r²SCAN+rVV10 on rev-vdW-DF2 geometries predicts that an ordered monolayer of the phosphonic acid C12H27O3P (R-PO(OH)2 → RPO3H* + ½ H2, R = dodecyl) on clean Ag(111) (packing density 3.47 molecules/nm², 1 per supercell) (remark: this kind of calculation missed its lab check; such changes were mostly too negative) has a work function difference (coated minus uncoated) of -0.55 eV.
r²SCAN + dilute-defect thermodynamics predicts that CoSi (P213) (0.2 at.% excess Co) (remark: this method missed its lab check on diffusion in compounds) has an effective activation energy for Co vacancy-mediated diffusion at 300 °C (formation + migration) of 4.97 eV, an effective activation energy for Si vacancy-mediated diffusion at 300 °C (formation + migration) of 1.91 eV, an Arrhenius activation energy of Co antisite-vacancy pair diffusion at 300 °C, including defect formation and migration of 1.73 eV, an Arrhenius activation energy of Si antisite-vacancy pair diffusion at 300 °C, including defect formation and migration of 9.94 eV, an Arrhenius activation energy of diffusion by Co interstitials at 300 °C, including defect formation and migration of 5.31 eV and an Arrhenius activation energy of diffusion by Si interstitials at 300 °C, including defect formation and migration of 7.78 eV.
ωB97M-V//ωB97X-D3(BJ) predicts that NH$_2$⁺ formation from gas-phase NH$_3$ (e⁻ + NH$_3$ → NH$_2$⁺ + H + 2e⁻) has a thermodynamic threshold (T = 0 K) of 15.65 eV.
r2SCAN gives an O atom (bonded to 1 In, 1 Ga and 1 Zn; 3.48 Å from the defect) at an O vacancy (charge +2; the missing O was bonded to 2 In and 2 Zn; nearest metals In at 2.0 Å, Zn at 2.4 Å, In at 2.5 Å, Zn at 3.2 Å and Zn at 3.3 Å) in amorphous In-Ga-Zn oxide (In:Ga:Zn = 1:1:2) (remark: not checked against measurements; a learned potential made the glass; includes a lasting rearrangement of the glass; without the cell's charged background, about 0.2 eV higher per unit of positive charge; with the core hole its sign may differ) an O 1s binding energy shift in the initial-state approximation, relative to the O mean in the pristine film of 0.23 eV and an initial-state O 1s core-level binding energy shift relative to the same atom in the defect-free structure of -0.13 eV.
rev-vdW-DF2 on r²SCAN+rVV10 geometries gives one Pb atom on free-standing monolayer h-BN with a four-atom hole (one B and its three neighbours) (remark: the same calculation in r2SCAN+rVV10 missed its lab check) an E$_{bind}$ at the most favourable binding site, free-atom reference, positive when bound of 1.03 eV and a lowest-energy-site energy with respect to an adatom on the pristine monolayer of -0.54 eV.
HSE06 gives interstitial oxygen in low-density amorphous InGaZnO$_4$ (4.75 g/cm³) (peroxo site (q = 0 geometry), O(1)–In 2.17/2.25 Å, O(2)–Zn 2.09 Å, O(2)–In 2.16 Å) (remark: a learned potential made the glass; not checked against measurements, and a related check on crystals missed; the RPA puts such levels lower in energy; one site in one model; includes a lasting rearrangement of the glass) a (0/-2) level's depth below the conduction band minimum of 0.99 eV.
r²SCAN ΔSCF on r²SCAN+rVV10 geometries gives a surface Hf atom (bonded to 6 O, and to Cl of the adsorbate; 1.9 Å below the adsorbate-free surface's top heavy atom; one of 2 alike) beside intact adsorbed TiCl4 on surface-hydroxylated m-HfO$_2$($\bar{1}$11) (2.3 OH_t and 2.3 OH_br per nm²) (adsorbate coverage of 0.76 per nm²) (remark: its lab check passed, but had no case like this; its calibration, in a metal, may not carry over; a bond of the surface opens; less sure for a transition metal in a compound) a Hf 4f7/2 binding energy (referenced to the vacuum level of the adsorbate-free surface, calibrated to one measured line) of 21.34 eV.
transition-state theory on rev-vdW-DF2//r²SCAN+rVV10 predicts that the reaction Si-H* + PH3 → Si-PH2* + H2 on Si$_{0.5}$Ge$_{0.5}$(100)(2×1) at 1 ML H coverage (one H on each dimer atom) (supercell area 1.22 nm², p$_{gas}$ = 10 Pa) (remark: this method missed its lab check on sticking probabilities; one random arrangement of the alloy; with estimated vibrations) has a log10 of the net rate per site in s⁻¹ at 150 °C, ignoring competing reactions of -20.1, a log10 of the net rate per site in s⁻¹ at 250 °C, ignoring competing reactions of -16.0, a log10 of the net rate per site in s⁻¹ at 350 °C, ignoring competing reactions of -13.2 and a log10 of the net rate per site in s⁻¹ at 450 °C, ignoring competing reactions of -11.2.
PBEsol predicts that Sc-doped tetragonal (P42/nmc) ZrO$_2$ with Sc on 6.25% of cation sites and compensating vacancies on 1.56% of O sites (0% biaxial strain relative to the polar phase's (001) plane, lowest-energy orientation for this phase, one Zr$_{30}$Sc$_2$O$_{63}$ SQS cell) (remark: the same calculation in r2SCAN+rVV10 missed its lab check) has an orientationally averaged static dielectric constant, clamped cell of 54.8, a static ε$_{zz}$ at fixed strain, z along the film normal and the fourfold axis normal to z of 70.8, a smallest principal component of the clamped static dielectric tensor of 20.3, an intermediate principal static κ at fixed strain of 66.3 and a largest principal static ε$_r$ at constant strain of 78.0.
ωB97X-D3(BJ) predicts that the reactant complex of the gas-phase reaction CoCp(CO) + Si(OH)(OSiH3)3 → CoH(OSi(OSiH3)3)Cp(CO) (triplet; second reactant: a molecular model of a lone silanol; surface modeled: silica) has a scissile H–O bond distance of 0.96 Å, a Mayer bond order for the hydrogen–oxygen bond that undergoes cleavage in the reaction of 0.92, a r(Co–H) for the bond made in the reaction of 2.82 Å, a Mayer bond order (MBO) of the Co–H bond created during the reaction of 0.00, a r(Co–O) for the bond made in the reaction of 2.38 Å and a Mayer bond order (MBO) of the Co–O bond created during the reaction of 0.12.
LAK on r²SCAN geometries gives an O atom (of a hydroxyl; neighbours In at 2.18 Å (which has 6 O), In at 2.24 Å (6 O), In at 2.61 Å (5 O); H at 0.975 Å; 0.97 Å from the defect) at interstitial H (charge -1; as a hydroxyl; nearest metals In at 2.4 Å, In at 2.5 Å, Ga at 2.8 Å, In at 2.9 Å and In at 3.0 Å) in amorphous In-Ga mixed oxide with a molar In-to-Ga ratio of 1:1 (remark: such values missed their lab check; a learned potential made the glass; it may ionize in a larger cell; metals trap two of the electrons, and in HSE06 such forms are almost never as stable as charge +1; includes a lasting rearrangement of the glass; the sign means little, as η is near 1) a ¹⁷O quadrupole coupling C_Q (eQV_zz/h) of -6.00 MHz and a quadrupolar asymmetry of 0.76.
transition-state theory on r²SCAN+rVV10 predicts that the reaction Hf(NMe2)4 → Hf(NMe2)3* + NMe2* (Hf(NMe2)4 = tetrakis(dimethylamido)hafnium) at a full inhibitor layer of benzotriazole (bound by benzotriazole → C6H4N3* + ½ H2; 4.7 per nm²), less one molecule per cell, on clean Cu(111) (supercell area 1.48 nm², p$_{gas}$ = 10 Pa) (remark: not checked against measurements; from a constrained structure, not a true saddle; the inhibitors move aside, over an unknown barrier; with estimated vibrations) has a log10 of the prefactor of the reaction from the adsorbed state in s⁻¹ at 250 °C of 9.9 and a log10 k$_{fwd}$ (k$_{fwd}$ in s⁻¹, adsorbed reactant) at 250 °C of -18.7.
r²SCAN+rVV10 predicts that the 180° domain wall on (010) in polar orthorhombic (Pca21) ZrO$_2$ (with the tetragonal pattern reversed and the polar layers in register, which is locally Pbca) has a ⟨d(Zr)⟩ in the domain interior of 2.160 Å, a mean Zr bond length at the domain wall of 2.158 Å and a mean bond length l$_{av}$ of Zr at the top of the barrier to domain-wall motion of 2.149 Å.
detailed balance with unit sticking on optB88-vdW//rev-vdW-DF2 predicts that NO on Ru(0001) (remark: the same calculation in rev-vdW-DF2 missed its lab check on binding energies) has a log10 of the desorption rate constant in s⁻¹ at 200 °C of -12.5, a log10 of the desorption rate constant in s⁻¹ at 300 °C of -7.5 and a log10 of the desorption rate constant in s⁻¹ at 400 °C of -3.9.
PBE0-D4//rev-vdW-DF2 gives solid C9H27PSi3 (SMILES C[Si](C)(C)P([Si](C)(C)C)[Si](C)(C)C) (molecular crystal in the P21/c structure, primitive cell of 4 formula units) (remark: the same calculation in rev-vdW-DF2 missed its lab check on differences between like compounds; melting and decomposition are ignored) a decimal logarithm of the saturated vapour pressure in Pa at 25 °C of 1.8, a decimal logarithm of the saturated vapour pressure in Pa at 75 °C of 3.8, a decimal logarithm of the saturated vapour pressure in Pa at 125 °C of 5.3 and a temperature at which the vapour pressure of the solid reaches 1 Torr of 305 K.
ωB97M-V//r²SCAN+rVV10 gives In(NMe2)3 adsorbed on hydroxylated wurtzite ZnO(0001), with 5.6 bridging OH per nm² (coverage 0.92 per nm², intact) (remark: not checked against measurements; the slab has an unscreened polarization field; counts from the monomer, though the vapour can be largely dimers; a bond of the surface opens) an electronic adsorption energy ΔE$_{ads}$, exothermic negative of -3.87 eV.
ωB97M-V//ωB97X-D3(BJ) gives gaseous ZnMe(SMe) (name: (methanethiolato)(methyl)zinc) a S 3p weight in the hole orbital created by vertical ionization of 92 %, a H 1s weight in the hole orbital created by vertical ionization of 5 % and an RMS radius of the orbital vacated by vertical ionization of 1.5 Å.
PBEsol on r²SCAN+rVV10 geometries gives a free-standing β-Ga$_2$O$_3$ (001) slab (C2/m phase) with 6 cation layers (12.2 × 3.0 × 5.8 Å cell setting, 2×1 lateral supercell, uptake of 4 HF per 37 Å² of each surface) (remark: not checked against measurements; some molecules are loosely bound and turn easily; sensitive to the arrangement of H) an absolute value of the vacuum-level discontinuity across the film of 0.01 eV.
r²SCAN+rVV10 gives a shorted capacitor of tetragonal (P4mm) PbTiO3 (001) between Pd(001) electrodes (17 cation planes thick, ending in TiO2, fcc Pd strained to fit the film, abrupt single-domain model, at the interface that the polarization points toward) (remark: not checked against measurements) an areal density of contacts between oxygen in the film and palladium in the electrode of 13.3 per nm², a minimum O(film)–Pd(electrode) interatomic distance d$_{min}$ of 2.29 Å, a mean contact distance d(O_film–Pd_electrode) of 2.29 Å, an areal density of contacts between titanium in the film and palladium in the electrode of 26.6 per nm², a minimum Ti(film)–Pd(electrode) interatomic distance d$_{min}$ of 2.79 Å and a mean contact distance d(Ti_film–Pd_electrode) of 2.79 Å.
RPBE on r²SCAN geometries gives interstitial In in TiSi2 (Fddd) (remark: not checked against measurements; it pushes an atom of Si off its site) a dissolution energy of In, referenced to bulk In of 3.93 eV.
RPBE//rev-vdW-DF2 predicts that the Al(C$_2$H$_5$)$_3$I* → Al(C$_2$H$_5$)$_2$I* + C$_2$H$_5$* reaction on aluminum-terminated γ-TiAl(110) (remark: this method puts whole depositions too far uphill) has a reaction energy with each species adsorbed separately of -0.20 eV.
HISS gives interstitial H near the interface of SiO$_2$ on the polar faces of 4H-SiC (4.1 Å into the amorphous SiO2 from interface 2, the C face, (000-1), of 4H-SiC against SiO2, bonded to 1 O at charge +1, bonded to 1 Si at charge -1) (remark: one site in one model; shallow levels aren't counted) an equilibrium charge state for E$_F$ = E$_{VBM}$ of 4H-SiC of 1 e and a defect charge state with the Fermi level at the conduction band edge of 4H-SiC of -1 e.
PBE0-D3(BJ)//ωB97X-D3(BJ) predicts that dissociative electron capture by gaseous SF$_4$Cl to give SF$_3$Cl⁻ and atomic fluorine (remark: not checked against measurements) has a thermodynamic threshold (T = 0 K) of -0.42 eV.
rev-vdW-DF2 gives substitutional Ti at the Cu site 3.5 Å below the Al-terminated θ-CuAl$_2$(001) surface (remark: this method missed its lab check on pure metals) an E$_f$(Ti_Cu) with respect to solid Ti and Cu of 1.20 eV.
LDA predicts that oxygen-deficient, yttrium-doped HfO$_2$ in the polar Pca21 structure (compensating vacancies on 1.56% of O sites, dopants on 6.25% of cation sites and filling adjacent cation layers one by one along the c axis) (mechanically free, Hf$_{30}$Y$_2$O$_{63}$ cell, monodomain, long axis as 1, polarization as 3, sign of P taken from the fluorite reference) (remark: not checked against measurements) has an elastic stiffness C$_{11}$ of 413 GPa, an elastic stiffness C$_{22}$ of 401 GPa, an elastic stiffness C$_{33}$ of 388 GPa, an elastic stiffness C$_{23}$ of 137 GPa, an elastic stiffness C$_{13}$ of 133 GPa and an elastic stiffness C$_{12}$ of 170 GPa.
LAK on r²SCAN geometries gives an O atom (bonded to 4 In; 3.40 Å from the defect) at an O vacancy (charge 0; the missing O was bonded to 3 In; nearest metals In at 1.5 Å, In at 1.8 Å, In at 3.0 Å, In at 3.6 Å and In at 3.7 Å) in amorphous In2O3 (remark: such values missed their lab check; a learned potential made the glass) a ¹⁷O quadrupole coupling C_Q (eQV_zz/h) of -3.61 MHz.
r²SCAN+rVV10 predicts that the band of the O-H stretch of hydrogen-bonded OH bonded to Si (the highest in wavenumber of 3 such; one mode per cell) at the reacting site before the step O-H* + SiMe3Cl → O-SiMe3* + HCl on amorphous SiO$_2$ surface model (OH coverage = 4.1 nm⁻²) (in-plane cell area of 1.5 nm²) (remark: one small patch, and a learned potential made the glass) has an average length of the bonds undergoing the stretching vibration of 0.968 Å, a Cartesian harmonic force constant k coupling the two atoms along their bond of 46.8 eV/Å² and a H-bond length d(H···O) of 2.03 Å.
r²SCAN-D4//ωB97X-D3(BJ) gives the gas-phase oxidative addition Ir(CH2CHCH2)(CO)2 + H2 → IrH2(CH2CHCH2)(CO)2 (remark: the same calculation in ωB97M-V missed its lab check on transition metals' reaction enthalpies) a reaction enthalpy ΔH$_r$ (298 K) of -33.3 kJ/mol.
r²SCAN on HSE06 geometries predicts that the vacancy-hydrogen pair ($\mathrm{V_{Ga}}$–$\mathrm{H_{i}}$) in alpha-gallium mononitride (charge 0, spin 1, about Cs symmetry, nucleus: Ga with 4 N at 1.93 to 1.95 Å, 1.93 Å from the atom with the most spin, mean of 2 alike, the higher in isotropic coupling's size of 2 such) has a ⁶⁹Ga quadrupolar coupling constant C$_Q$ of 10.6 MHz and an atomic spin population (Voronoi partitioning) of -0.006 electrons.
rev-vdW-DF2 gives atomic Co adsorbed on Co/Si-terminated CoSi2(110) a net Bader charge of the adsorbate of -0.25 e, a work function change upon adsorption at one adsorbate per 1.21 nm² of 0.02 eV and a highest harmonic vibrational frequency of the adsorbate of 218 cm^-1.
vdW-DF2 predicts that Al(NMe2)3 adsorbed on bare cubic TaN(100), distorted (non-dissociative adsorption, θ = 0.65 nm⁻²) (remark: the thin slab distorts; the surface is metastable, as it has a lower form) has a d$_{min}$(Al_ads-N_surf) of 1.88 Å.
PW6B95-D3(BJ)//ωB97X-D3(BJ) gives the gas-phase reaction MoOCl4 + SiH(OSiH3)3 → MoH(O)Cl3 + SiCl(OSiH3)3 (second reactant: a molecular model of a hydride; surface modeled: silica) (remark: not checked against measurements) a reaction enthalpy ΔH$_r$ (298 K) of -46.1 kJ/mol.